formula; space group; case; theory; minimum In–P distance at maximum stress among atoms that are neighbors in the unstrained crystal [Å]; longest In-P distance at maximum stress among pairs that are neighbours in the undeformed lattice [Å]
InP; F-43m; under a constant hydrostatic tension of 2 GPa, in tension along [111], other stresses relaxed, stress and strain counted from the hydrostatic state; r2SCAN; 2.6; 2.96